Computed values

## Mg<sub>4</sub>Hf<sub>2</sub>C [P-3m1]
r²SCAN results
net magnetic moment: 0.00 μB per atom

## monoclinic double perovskite Sr<sub>2</sub>ScNbO<sub>6</sub>
r²SCAN results
formation energy: -3.43 eV per atom